DFT results

crystal  space group  theory  result
PrFe$_2$Si$_2$  #139  r²SCAN  imaginary part of the interband dielectric function at 3 eV 11; imaginary part of the interband dielectric function at 5 eV 8.4
BaGa12Ge4  Im-3  r²SCAN  imaginary part of the interband dielectric function at 0.5 eV 126; imaginary part of the interband dielectric function at 0.75 eV 100; imaginary part of the interband dielectric function at 1 eV 73; imaginary part of the interband dielectric function at 1.25 eV 57; imaginary part of the interband dielectric function at 1.5 eV 44; imaginary part of the interband dielectric function at 2 eV 27
LaRuGeF  #129  r²SCAN  imaginary part of the interband dielectric function at 0.5 eV 1.2; imaginary part of the interband dielectric function at 0.75 eV 7.7; imaginary part of the interband dielectric function at 1 eV 17; imaginary part of the interband dielectric function at 1.25 eV 28; imaginary part of the interband dielectric function at 1.5 eV 11; imaginary part of the interband dielectric function at 2 eV 14
CaMg$_5$Sn$_6$  #71  r²SCAN  imaginary part of the interband dielectric function at 0.5 eV 87; imaginary part of the interband dielectric function at 0.75 eV 35; imaginary part of the interband dielectric function at 1 eV 22; imaginary part of the interband dielectric function at 1.25 eV 12; imaginary part of the interband dielectric function at 1.5 eV 9.0; imaginary part of the interband dielectric function at 2 eV 15
BaAg2Au2  I4/mmm  r²SCAN  imaginary part of the interband dielectric function at 0.5 eV 49; imaginary part of the interband dielectric function at 0.75 eV 58; imaginary part of the interband dielectric function at 1 eV 34; imaginary part of the interband dielectric function at 1.25 eV 16; imaginary part of the interband dielectric function at 1.5 eV 9.0; imaginary part of the interband dielectric function at 2 eV 7.1
WPt$_2$Cu  #123  r²SCAN  imaginary part of the interband dielectric function at 3 eV 22; imaginary part of the interband dielectric function at 5 eV 8.1
NpBi  #225  r²SCAN+rVV10  imaginary part of the interband dielectric function at 0.5 eV 18; imaginary part of the interband dielectric function at 0.75 eV 13; imaginary part of the interband dielectric function at 1 eV 13; imaginary part of the interband dielectric function at 1.25 eV 12; imaginary part of the interband dielectric function at 1.5 eV 11; imaginary part of the interband dielectric function at 2 eV 11
Y$_3$Ni$_8$Ga  #160  r²SCAN  imaginary part of the interband dielectric function at 3 eV 14; imaginary part of the interband dielectric function at 5 eV 8.5
BaZn$_2$Al$_2$  #139  r²SCAN  imaginary part of the interband dielectric function at 3 eV 16; imaginary part of the interband dielectric function at 5 eV 4.1
BaLaNi$_2$P$_2$  #164  r²SCAN  imaginary part of the interband dielectric function at 0.5 eV 30; imaginary part of the interband dielectric function at 0.75 eV 24; imaginary part of the interband dielectric function at 1 eV 13; imaginary part of the interband dielectric function at 1.25 eV 15; imaginary part of the interband dielectric function at 1.5 eV 14; imaginary part of the interband dielectric function at 2 eV 8.7
Ti$_5$Ru$_6$Zn  #71  r²SCAN  imaginary part of the interband dielectric function at 3 eV 29; imaginary part of the interband dielectric function at 5 eV 12
β′-MgAg  -  r²SCAN  imaginary part of the interband dielectric function at 0.5 eV 12; imaginary part of the interband dielectric function at 0.75 eV 19; imaginary part of the interband dielectric function at 1 eV 6.7; imaginary part of the interband dielectric function at 1.25 eV 6.5; imaginary part of the interband dielectric function at 1.5 eV 8.3; imaginary part of the interband dielectric function at 2 eV 19